Computed values

rhombohedral BTO, Feᵢ defect
functional: HSE06
remark: a lower state may be missing; a charge may not be stable; less sure for a partly filled d or f shell; the host's gap is unsure; this method missed its lab check
(2+/+) thermodynamic transition level above the valence band edge: 3.37 eV
(2+/+) thermodynamic transition level below the conduction band edge: 0.79 eV